DFT results

1. grain boundary diffusion of Ir along the Σ5 (310)[001] symmetric tilt grain boundary in fcc Rh: DFT-r2SCAN (remark: this method missed its lab check) migration barrier of the Ir interstitial or interstitialcy (along [001]) 0.42 eV
2. a-In-Ga-O (cation ratio In:Ga = 1:1), Ga atom (bonded to 4 O; 3.51 Å from the defect) at an O vacancy with one H 3.7 Å away (charge -1; as H on metal; the missing O was bonded to 1 In and 2 Ga; the metals nearest to the vacant site are In at 1.5 Å, In at 2.0 Å, In at 2.4 Å, In at 3.3 Å and Ga at 3.3 Å): DFT-r2SCAN (remark: not checked against measurements; a learned potential made the glass; it may ionize in a larger cell; metals trap two of the electrons, and in HSE06 such forms are almost never as stable as charge +1; without the cell's charged background, about 0.2 eV higher per unit of positive charge; with the core hole its sign may differ) initial-state Ga 1s binding-energy shift (relative to its element's mean in the defect-free film) 0.10 eV, initial-state Ga 1s binding-energy shift (relative to the same atom without the defect) 0.01 eV
3. hydroxylated α-Al2O3(0001) with 15.3 bridging OH/nm², reaction O-H* + Ta(NtBu)(NEt2)3 → O-Ta(NtBu)(NEt2)2* + HNEt2 (first ligand exchange), 1.37 nm² cell: r2SCAN+rVV10 (remark: not checked against measurements; includes a rearrangement after desorption) desorption energy of the gaseous product -0.60 eV
4. single Nb atom adsorbed on clean TaC(100), unreacted with the surface: RPBE (remark: the same calculation in r2SCAN+rVV10 missed its lab check) binding energy against the free atom (positive if bound) 3.96 eV
5. α-quartz SiO2(0001) hydroxylated with 9.7 geminal silanols per square nanometre, reaction O-H* + SiH3(NiPr2) → O-SiH3* + HNiPr2 (first ligand exchange), 1.44 nm² cell: RPBE//r2SCAN+rVV10 (remark: r2SCAN+rVV10 missed its lab check on barriers; the saddle covers only part of the step) activation barrier (from the adsorbed state) 0.40 eV, transition-state energy (relative to the separated reactants) 0.79 eV, reverse barrier (from the adsorbed products) 0.45 eV, overall barrier (largest rise from any state to a later one, desorption included) 0.79 eV
6. hydroxylated monoclinic HfO2(-111), with 2.3 terminal OH and 2.3 bridging OH per nm², band of the antisymmetric C-H stretch of CH3 bonded to Al (2 modes per cell) at the reacting site after the step O-H* + AlMe3 → O-AlMe2* + CH4, 1.3 nm² cell: r2SCAN+rVV10 (remark: such values missed their lab check in r2SCAN+rVV10; the product may have lower forms) harmonic wavenumber (intensity-weighted mean) 3070 cm-1, anharmonic wavenumber (Morse estimate) 2942 cm-1, harmonic wavenumber with D in place of H 2268 cm-1
7. an O vacancy near the interface of SiO2 on Si0.75Ge0.25(001) strained to Si, 5.7 Å into the amorphous SiO2 from interface 1, total charge 0, reaction: Si-Si + HCl → Si-Cl + H-Si: r2SCAN+rVV10 (remark: one path at one site in one model; an end point may not be fully relaxed; may include a change elsewhere in the stack; not checked against measurements) energy of the final state relative to the neutral site alone and HCl in the gas -1.54 eV
8. ZB Al0.75Sc0.25N containing 4.17% magnesium and 4.17% hafnium (cation basis), stress-free, one quasi-random Al32Sc12Hf2Mg2N48 cell: DFT-r2SCAN (remark: not checked against measurements) lattice constant a 4.533 Å
9. excess Sn atom in non-crystalline WSi2, relaxed from the largest voids, mean over sites: PBEsol on r2SCAN geometries (remark: the same calculation in r2SCAN missed its lab check; a learned potential made the glass; a lower path may be missing; single hops understate the barrier to diffusion) barrier of the easiest single hop 1.02 eV, solution energy at the easiest hop's saddle (against bulk Sn) 2.04 eV
10. m-ZrO2, arsenic incorporated on the zirconium sublattice, net spin 0 μB at charge +1 and 1 μB at charge 0: DFT-HSE06 (remark: one charge is never the lowest (negative U); one vibration describes it poorly; such values missed their lab check) Huang Rhys factor (charge +1, from the geometry of charge 0) 45, effective phonon energy (charge +1, along the +1/0 configuration coordinate) 43 meV, Huang Rhys factor (charge 0, from the geometry of charge +1) 66, effective phonon energy (charge 0, along the +1/0 configuration coordinate) 28 meV
11. Si(100)-(2×1) with the dangling bond of every dimer atom saturated by one H, surface Si atom (bonded to 3 Si, and to Mn of the adsorbate; 0.1 Å above the adsorbate-free surface's top heavy atom) beside the adsorbed product of the step Si-H* + MnCp2 → Si-Mn(C5H5)* + CpH, coverage 0.85 per nm²: r2SCAN+rVV10 (remark: the product may have lower forms) shortest bond length Si-Si 2.36 Å, longest bond length Si-Si 2.42 Å, bond length Si-Mn (to the adsorbate) 2.44 Å
12. a-InGaZnO (In:Ga:Zn = 1:4:1), O atom (bonded to 3 Ga; 2.57 Å from the defect) at an O vacancy holding two H (charge +2; as one H on metal and a hydroxyl; the missing O was bonded to 1 In, 1 Ga and 1 Zn; nearest metals Ga at 2.1 Å, Zn at 2.2 Å, In at 2.7 Å, Ga at 2.8 Å and Zn at 3.1 Å): DFT-r2SCAN (remark: such values missed their lab check; a learned potential made the glass) quadrupole coupling C_Q of ¹⁷O 4.41 MHz, field-gradient asymmetry η 0.69
13. fluorinated β-Ga2O3 (010) surface with an F coverage of 11.6 nm⁻², ligand transfer F* + BCl3 → Cl* + BFCl2, which hands Cl to a top Ga atom (originally bonded to 3 F and 2 O), 1.37 nm² cell: RPBE//r2SCAN+rVV10 (remark: r2SCAN+rVV10 missed its lab check on barriers; no saddle was found; the ligand ends on another atom; the surface is metastable, as it has a lower form) activation barrier (from the adsorbed state) -0.55 eV
14. reaction NiCp(NO)* → Ni(cyclo[CCHCHCHCH])(NO)* + H* on Si-terminated NiSi2(111) precovered with 5.2 I per nm², 1.15 nm² cell: rev-vdW-DF2 C-H distance in the transition state (breaking bond) 1.59 Å, magnitude of the transition state's imaginary frequency (rigid slab) 1086 cm-1, net Bader charge on the adsorbate in the transition state -1.10 e, zero-point correction to the forward barrier -0.20 eV
15. a-InGaZnO (In:Ga:Zn = 3:2:1), O atom (neighbours Zn at 2.05 Å (which has 5 O), Ga at 2.09 Å (5 O), In at 2.23 Å (6 O), In at 2.26 Å (6 O)), defect-free, quenched sample 1, 1 eV broadening, energy scale calibrated to ZnO's measured peak: r2SCAN with half a core hole (remark: not checked against measurements; a learned potential made the glass) peak cross-section of the O K-edge absorption (1st of 2 peaks) 1.22 Mb, peak cross-section of the O K-edge absorption (2nd of 2 peaks) 0.95 Mb
16. SiH2CH3 adsorbed on a Ni/Si-terminated NiSi(111) slab already carrying 1.9 Me-amd per nm², 1.54 nm² cell, Me-amd: N,N'-dimethylacetamidinate: rev-vdW-DF2 (remark: this method missed its lab check on clean surfaces; the layer rearranges into a higher form than its reference, and a lower one may exist; the search may have missed a lower arrangement of the layer; the clean surface's cell may differ in width) change in adsorption energy from the clean surface (positive if weaker) 0.17 eV
17. single Ni interstitial in bond-switching amorphous SiO2 of ordinary density, charge 0, mean over cells' lowest sites: HSE06 on r2SCAN geometries (remark: not checked against measurements; the glass is a bond-switching model) solution energy (against a free Ni atom) -0.92 eV
18. wurtzite BeO, boron incorporated on the beryllium sublattice next to boron incorporated on the beryllium sublattice, charge -1, C1 symmetry, atom: the defect's B with the longer distance to its nearest O, with 2 O and 1 B as neighbours: DFT-r2SCAN single-atom (Einstein) wavenumber (stiffest axis, with all other atoms held) 987 cm-1, single-atom (Einstein) wavenumber (middle axis, with all other atoms held) 740 cm-1, single-atom (Einstein) wavenumber (softest axis, with all other atoms held) 547 cm-1
19. bare Cu(100) substrate, ordered monolayer of the carboxylic acid C7HF5O2 (R-COOH → RCOO* + ½ H2, R = pentafluorophenyl), 3.94 molecules per nm², 2 per cell: rev-vdW-DF2 (remark: not checked against measurements) reaction energy per molecule (from the uncoated surface and the gas, negative if favourable) -1.38 eV, reaction energy per area (from the uncoated surface and the gas, negative if favourable) -5.5 eV/nm², work function of the uncoated surface 4.82 eV
20. Si0.5Ge0.5(100) with OH bonded to each dimer's Si and H bonded to its Ge, alternating from side to side along the dimer row, band of the Si-O stretch of OH bonded to Si (mixed with the bend of OH bonded to Si; motion of the slab's own bonds; the lower in wavenumber of 2 such; 3 modes per cell) at the reacting site before the step O-H* + HfCl4 → O-HfCl3* + HCl, 1.2 nm² cell: rev-vdW-DF2 (remark: not checked against measurements; one random arrangement of the alloy) infrared intensity (per cell, field normal to the surface) 200 km/mol
21. hexagonal NbN [P-6m2], vacancy-mediated zinc diffusion, on Nb's site, paired with a vacancy of Nb, rich limits set by the pure elements or spontaneous vacancies, ignoring other compounds: optB86b-vdW on r2SCAN geometries (remark: the same calculation in r2SCAN missed its lab check; diffusion in real samples may be far faster) activation energy of diffusion with equilibrium vacancies (Nb-rich) 5.65 eV, activation energy of diffusion with equilibrium vacancies (N-rich) 2.98 eV
22. β-Si3N4(0001) with 6.0 NH2/nm² and 6.0 NH/nm², band of the rock of CH3 bonded to N (mixed with the antisymmetric deformation of CH3 bonded to N; the highest in wavenumber of 3 such; one mode per cell) at the reacting site after the step N-Hf(NH2)(NMe2)2* + NH3 → N-Hf(NH2)2(NMe2)* + HNMe2 (earlier: Hf(NMe2)4 binds at N-H and loses NMe2 as HNMe2, then NH3 replaces the grafted group's NMe2 with NH2, releasing HNMe2), 1.5 nm² cell: DFT-PBEsol (remark: not checked against measurements; another conformer than in r2SCAN+rVV10; the product may have lower forms) infrared intensity (per cell, field normal to the surface) 5.8 km/mol
23. amorphous In-Zn oxide (In:Zn = 1:1), O atom (bonded to 3 In and 1 Zn at 1.94 to 2.42 Å), defect-free, quenched sample 5: HSE06 on r2SCAN geometries (remark: such values missed their lab check; a learned potential made the glass) quadrupole coupling C_Q of ¹⁷O 4.37 MHz
24. zinc-blende AlAs, carbon incorporated on the arsenic sublattice next to silicon incorporated on the aluminum sublattice, charge 0, C3v symmetry, local vibrational mode: the 3rd highest of 5 found about its light atoms, mostly of atoms other than the defect's Si and C, 2-fold degenerate, in a phonon gap: HSE06 at r2SCAN's lattice (remark: its lab check passed, but had no case like this; further local modes may be missing) harmonic wavenumber (64-site cell, one k-point) 292 cm-1
25. hexagonal TaB2 [P6/mmm], interstitial carbon (C_i) diffusion, in the fastest direction, within the (001) plane, under 1 bar each of CH4 and H2, as if the solution stayed dilute and no compound formed: r2SCAN + harmonic transition-state theory (remark: not checked against measurements; the real crystal is probably full of vacancies, unlike this ideal one) log10 of the permeability in atoms/(m s) (100 °C) -70.0, log10 of the permeability in atoms/(m s) (400 °C) -26.6, log10 of the permeability in atoms/(m s) (800 °C) -6.2
26. Ni substituting for Al at the Σ7 (321)[-111] symmetric tilt grain boundary in CsCl-type RuAl, 3.0 solute atoms per nm²: DFT-r2SCAN shortest Ni-Ru distance 2.49 Å, shortest Ni-Al distance 2.53 Å, Bader charge of the Ni solute -0.22 e, expansion normal to the boundary, relative to the clean one -0.12 Å
27. zinc-blende ZnS, vacancy on the zinc sublattice, net spin 0 μB at charge 0 and 1 μB at charge -1: DD-r2SCAN (remark: one charge is never the lowest (negative U); one vibration describes it poorly; from an extrapolated curve; such barriers missed their lab check, and real ones can be far lower) classical capture barrier from the configuration-coordinate curves (electron capture at charge 0) 0.03 eV
28. a-InGaZnO (In:Ga:Zn = 1:3:6), Zn atom (bonded to 3 O and 1 H; to 4 O without the defect; 1.72 Å from the defect) at an O vacancy holding two H (charge +2; as one H on metal and a hydroxyl; the missing O was bonded to 1 Ga and 3 Zn; nearest metals Ga at 1.6 Å, Zn at 2.1 Å, Zn at 2.1 Å, Zn at 2.6 Å and In at 3.4 Å): DFT-r2SCAN (remark: such values missed their lab check; a learned potential made the glass) quadrupole coupling C_Q of ⁶⁷Zn -23.9 MHz, field-gradient asymmetry η 0.77
29. Al3Sc [Pm-3m], L12 structure, in shear on (001) along [110], other stresses relaxed: DFT-r2SCAN (remark: not checked against measurements; in r2SCAN an instability sets in before the peak) engineering shear strain at the peak stress 28 %
30. HfSiO4 [I41/amd], Sb on Hf's site, charge 0, spin 1/2, about D2d symmetry, nucleus: Hf with 8 O at 2.11 to 2.27 Å, 3.63 Å from the atom with the most spin, mean of 4 alike: PBEsol on HSE06 geometries (remark: this charge is never the stable one) net spin on the atom (in its Voronoi cell) -0.001 electrons
31. ligand redistribution GaH2F(g) + AlH3(g) → GaH3(g) + AlH2F(g): ωB97X-D3(BJ) Ga-H distance (new bond in the first product) 1.57 Å, Ga-H Mayer bond order (new bond in the first product) 0.96, Hirshfeld charge on the Ga in the first product 0.40 e, Al-F distance (new bond in the second product) 1.66 Å, Al-F Mayer bond order (new bond in the second product) 1.08, Hirshfeld charge on the Al in the second product 0.61 e
32. o-phase Hf0.5Zr0.5O2(100) on an amorphous SiO2 layer, Zr atom (bonded to 1 H at 2.02 Å and 6 O at 2.15 to 2.33 Å; bonded to the added H; 1.5 Å into the orthorhombic Hf0.5Zr0.5O2 from the interface) at an O vacancy with added H (charge 0; spin moment 1 μB; 0.7 Å into the orthorhombic Hf0.5Zr0.5O2 from the interface) in a stack: HSE06 ΔSCF (remark: atoms' shifts narrowly missed their lab check; one small model of the interface; the alloy is an ordered stand-in; the mean of any spin-split line) core-level Zr 3d binding-energy shift (relative to the mean line inside the orthorhombic Hf0.5Zr0.5O2 without the defect) -1.98 eV